First-principles data

Formula	Space group	Theory	Magnitude of the spin polarization at the Fermi level [%]
Co4Mn	I4/m	r²SCAN	57
orthorhombic CoMnGe	-	r²SCAN	84